compound	space group	case	theory	remark	result
gaseous WF3Cl3	-	-	PBE0-D3(BJ)	-	dipole moment 0.82 D; HOMO energy -9.60 eV; theoretical HOMO-LUMO gap 4.43 eV; zero-point energy 29.6 kJ/mol; standard entropy at 298 K 405 J/(mol K); harmonic wavenumber of the strongest infrared band 694 cm-1
non-crystalline Ga-Zn oxide of metal composition Ga:Zn = 1:2	-	O atom (bonded to 1 Ga and 3 Zn; to 1 Ga and 2 Zn without the defect; 3.17 Å from the defect) at an O vacancy holding one H (charge -1; as H on metal; the missing O was bonded to 2 Ga and 2 Zn; nearest metals Ga at 1.8 Å, Zn at 2.6 Å, Zn at 2.8 Å, Zn at 3.3 Å and Zn at 3.4 Å)	DFT (r2SCAN)	not checked against measurements; a learned potential made the glass; metals trap two of the electrons, and in HSE06 such forms are almost never as stable as charge +1; includes a lasting rearrangement of the glass; without the cell's charged background, about 0.2 eV higher per unit of positive charge; with the core hole its sign may differ	initial-state O 1s binding-energy shift (relative to its element's mean in the defect-free film) 0.11 eV; initial-state O 1s binding-energy shift (relative to the same atom without the defect) 0.29 eV
aqueous cleavage of the Si-Sb bond of SiH2(OH)-SbH2 (a cluster model of antimony-doped silicon) by F⁻	-	1 M etchant, 3 more waters treated explicitly, associative channel	r2SCAN-D4/SMD//B3LYP-D4	this method missed its lab check	Gibbs energy of the product complex relative to the separated reactants (25 °C) -38.0 kJ/mol
rutile magnesium fluoride	P42/mnm	carbon in an interstitial position (C_i)	r2SCAN with HSE06 band edges	a lower state may be missing	zero phonon line (hole capture at charge -1) 7.09 eV; relaxation energy (hole capture at charge -1) 1.85 eV; mean phonon energy (hole capture at charge -1) 69 meV; lower bound on the Huang Rhys factor (hole capture at charge -1) 26.9; classical barrier to nonradiative capture (hole capture at charge -1) 3.71 eV; emission width at 300 K (hole capture at charge -1) 0.90 eV
O_N in an amorphous-SiO2 stack between TaN(001) electrodes carrying 4.0×10¹⁴ additional O per cm²	-	at interface 1, in the electrode monolayer next to the oxide, with 5 Ta–defect bonds, 8.0×10¹³ cm⁻²	DFT (r2SCAN)	one site in one model	length of the O atom's shortest bond, to Ta 2.18 Å; Bader charge of the O atom -1.40 e
the aqueous oxidation of the Ge-H bond of GeH2(GeH3)-H (a cluster model of germanium) by HO2⁻	-	3 further explicit waters, etchant at 1 mol/L, one-step oxidation	ωB97M-V/SMD//B3LYP-D4	this method missed its lab check	Gibbs energy of the reactant complex relative to the separated reactants (25 °C) 18.7 kJ/mol; Gibbs energy of the product complex relative to the separated reactants (25 °C) -333.0 kJ/mol
yttrium monosilicide	Cmcm	Si_Y-V_Y pair	r2SCAN + transition-state theory with r2SCAN vibrations	this method missed its lab check on diffusion in compounds; a lower path may exist	log10 of the defect's own diffusion coefficient in cm²/s at 300 °C (along b) -16.3
adlayer of EtCp on Ni/Si-terminated NiSi(111)	-	in-plane cell area 1.16 nm²	rev-vdW-DF2	-	work function (3.5 per nm²) 3.81 eV; mean Bader charge per adsorbate (3.5 per nm²) -1.18 e; work function (4.3 per nm²) 3.74 eV; mean Bader charge per adsorbate (4.3 per nm²) -1.02 e
α-cristobalite SiO2(101) slab with single (Q3) silanols at a coverage of 4.9 nm⁻²	-	surface O atom (bonded to Si, and to Ga of the adsorbate; 0.3 Å below the adsorbate-free surface's top heavy atom) beside the adsorbed product of the step O-GaMe2* + H2O → O-GaMe(OH)* + CH4 (earlier: GaMe3 binds at O-H and loses Me as CH4), adsorbed at a surface density of 0.61 × 10¹⁴ per cm²	HSE06 ΔSCF on r2SCAN+rVV10 geometries	its lab check passed, but had no case like this; the product may have lower forms	core-level O 1s binding energy (from the vacuum level of the adsorbate-free surface, calibrated to one measured line) 536.67 eV; core-level O 1s binding-energy shift (relative to the substrate's own line) -1.28 eV
P21/c monoclinic phase of ZrO2 with Ti dopants occupying 12.5% of cation sites	-	in-plane lattice fixed to the polar phase's (001) plane at +2% biaxial strain, most stable orientation of this phase, one Zr28Ti4O64 special quasirandom structure	r2SCAN+rVV10	-	effective coordination number of Ti 5.7; mean bond length of Ti 2.002 Å; effective coordination number of Zr 6.6; mean bond length of Zr 2.134 Å; effective coordination number of O 3.3; mean bond length of O 2.119 Å
K + Tl system (two neutral atoms in free space)	-	lowest electronic state identified	scalar-relativistic r2SCAN	-	highest occupied orbital energy (2.2 Å apart) -2.71 eV; highest occupied orbital energy (2.4 Å apart) -2.62 eV; highest occupied orbital energy (2.6 Å apart) -2.54 eV; highest occupied orbital energy (2.8 Å apart) -2.82 eV; highest occupied orbital energy (3 Å apart) -2.67 eV
cyclo-CH2CH2CH2CH2CH2/NiAl(110) (Al/Ni termination)	-	-	RPBE//rev-vdW-DF2	the same calculation in rev-vdW-DF2 missed its lab check	adsorption energy (negative if bound) 0.24 eV; formation energy (against CH4(g) and H2(g)) 4.34 eV
Pca2₁ Hf0.5Zr0.5O2 with Y on 12.5% and Ta on 12.5% of the cation sites	-	0 GPa, Hf12Zr12Y4Ta4O64 quasirandom supercell, single configuration	r2SCAN+rVV10	-	volume per cation site 33.82 Å³; mean polar displacement of the anions from their fluorite sites 0.285 Å
(-212) twin boundary in monoclinic HfO2	-	-	DFT (r2SCAN)	may depend on the cell's size	radius of the largest interstitial hole, to the nearest nucleus 2.26 Å
O-covered Mo(110) (0.50 ML, threefold sites, 2×1)	-	surface Mo atom (bonded to O and 10 Mo, and to N of the adsorbate; 1.0 Å below the adsorbate-free surface's top heavy atom) beside intact adsorbed NH3, adsorbed at a surface density of 0.89 × 10¹⁴ per cm²	r2SCAN+rVV10	-	bond length Mo-O 2.12 Å; shortest bond length Mo-Mo 2.59 Å; longest bond length Mo-Mo 3.26 Å; bond length Mo-N (to the adsorbate) 2.30 Å
the gas-phase dissociation CF3NO⁺ → CF2NO⁺ (much stretched) + F	-	parent molecule: trifluoronitrosomethane	ωB97M-V//ωB97X-D3(BJ)	not checked against measurements; a ground state's spin is unsure; DFT may falsely share the charge between the ion's pieces	dissociation energy at 0 K 3.98 eV
1,4-di-tert-butyl-1,4-diazabutadiene adsorbed on hydroxylated α-Al2O3(0001), with 15.3 bridging OH per nm²	-	molecular adsorption, coverage 0.73 nm⁻²	ωB97M-V//r2SCAN+rVV10	not checked against measurements	adsorption energy (negative if bound) -1.01 eV
Ni adatom on free-standing 1H-MoSe2 monolayer with a Mo monovacancy	-	transition-state structure for through-plane migration across the sheet	r2SCAN+rVV10	-	distance from the sheet's mid-plane 0.00 Å; Bader charge of Ni 0.41 e; Hirshfeld moment of Ni 0.00 μB; net spin moment 0 μB; shortest Ni-Se distance 2.32 Å; shortest Ni-Mo distance 2.84 Å
WCl5* on rutile TiO2(110) chlorinated with 2.6 on-top and 2.6 bridging Cl per nm²	-	molecular adsorption, coverage 0.87 nm⁻²	rev-vdW-DF2//r2SCAN+rVV10	not checked against measurements; the gap nearly closes, so it's sensitive to the cell and method; depends on the slab's thickness	adsorption energy (negative if bound) -1.01 eV
(-111)-oriented monoclinic ZrO2 after surface hydroxylation (4.5 × 10¹⁴ OH/cm² in bridging sites)	-	Si atom (in Cl3Si; bonded to 3 Cl, and to O of the surface) of the adsorbed product of the step O-H* + SiCl4 → O-SiCl3* + HCl, adsorbed at a surface density of 0.75 × 10¹⁴ per cm²	r2SCAN ΔSCF on r2SCAN+rVV10 geometries	not checked against measurements; the product may have lower forms	core-level Si 2p3/2 binding-energy shift (relative to Si bonded to 4 Cl in gaseous SiCl4) -2.19 eV; initial-state part of the Si 2p3/2 shift (relative to Si bonded to 4 Cl in gaseous SiCl4) -1.11 eV; final-state (screening) part of the Si 2p3/2 shift (relative to Si bonded to 4 Cl in gaseous SiCl4) -1.08 eV
3C-silicon carbide	F-43m	carbon–silicon divacancy (VC–VSi), 3C polytype, charge -1, spin 1/2, about Cs symmetry, nucleus: Si with 4 C at 1.88 to 1.89 Å, 4.63 Å from the atom with the most spin, mean of 2 alike	DD-PBE0 on HSE06 geometries	the isotropic part lacks core polarization	isotropic ²⁹Si hyperfine coupling a -5.69 MHz; axial ²⁹Si hyperfine coupling b (A∥ = a + 2b) -1.13 MHz
gas-phase negative ion formation via e⁻ + SiF2I → SiF2⁻ + I	-	-	r2SCAN-D4//ωB97X-D3(BJ)	not checked against measurements	thermochemical threshold energy at 0 K 1.02 eV
bare zinc-blende ZnS(110)	-	surface Zn atom (bonded to 3 S; 0.5 Å below the surface's top heavy atom; one of 6 alike)	HSE06 ΔSCF on r2SCAN+rVV10 geometries	its lab check passed, but had no case like this	core-level Zn 2p3/2 binding-energy shift (relative to the substrate's own line) 0.35 eV
reaction Ru(CH3)Cp(CO)2(g) + 14 H2O(g) → Ru(s) + 8 CO2(g) + 18 H2(g)	-	-	RPBE//rev-vdW-DF2	this method missed its lab check, putting depositions too far uphill	electronic reaction energy 4.91 eV; reaction free energy with each gas at 1 bar (200 °C) -3.59 eV; reaction free energy with each gas at 1 bar (300 °C) -4.72 eV; reaction free energy with each gas at 1 bar (400 °C) -5.88 eV
gas-phase reaction AlMe2(vinyl) → AlMe2 + vinyl	-	-	a collision-limit estimate on CCSD(T)//PBE0-D3(BJ)	not checked against measurements	log10 of an upper bound on the high-pressure rate constant in s⁻¹ (200 °C) -23.8; log10 of an upper bound on the high-pressure rate constant in s⁻¹ (300 °C) -16.4; log10 of an upper bound on the high-pressure rate constant in s⁻¹ (400 °C) -11.2
amorphous In-Ga-Zn-O (In:Ga:Zn = 1:1:2)	-	O atom (bonded to 1 In and 2 Zn at 1.94 to 2.17 Å), non-defective cell, melt-quench realization 1	LAK on r2SCAN geometries	such values missed their lab check; a learned potential made the glass	quadrupole coupling C_Q of ¹⁷O 4.08 MHz
monoclinic HfO2(001) on amorphous SiO2	-	model's 40 O atoms bonded to three Hf in the monoclinic HfO2 in a stack	PBEsol on HSE06 geometries	atoms' shifts narrowly missed their lab check; one small model of the interface	mean initial-state O 1s binding-energy shift (relative to the mean line inside the monoclinic HfO2) -0.18 eV; lowest initial-state O 1s binding-energy shift (relative to the mean line inside the monoclinic HfO2) -0.37 eV; highest initial-state O 1s binding-energy shift (relative to the mean line inside the monoclinic HfO2) 0.07 eV
SiH2(NHtBu)2 adsorbed on Si0.5Ge0.5(100)-(2×1), with one Cl on each dimer atom	-	molecular adsorption, coverage 0.41 nm⁻²	RPBE-D3//r2SCAN+rVV10	not checked against measurements; one random arrangement of the alloy	adsorption energy (negative if bound) -0.46 eV
gaseous MoMeCl4⁻	-	triplet, anion of: tetrachloro(methyl)molybdenum	ωB97X-D3(BJ)	-	zero-point energy 1.102 eV
Rh self-diffusion along the Σ5 (001) twist grain boundary in fcc Rh	-	-	DFT (r2SCAN)	this method missed its lab check	migration barrier of the Rh vacancy (along [310]) 0.37 eV; migration barrier of the Rh vacancy (along [-130]) 0.38 eV
the gas-phase dissociation GaH3(SMe2) → GaH3 + Me2S	-	-	ωB97M-V//ωB97X-D3(BJ)	not checked against measurements	bond dissociation energy at 0 K 0.71 eV
reaction Ti(N(CH3)2)3(NH3)(Cp)* → Ti(N(CH3)2)3(Cp)* + NH3* on N/Ti-terminated TiN(100)	-	-	RPBE//rev-vdW-DF2	this method puts whole depositions too far uphill	reaction energy (each species adsorbed separately) -1.47 eV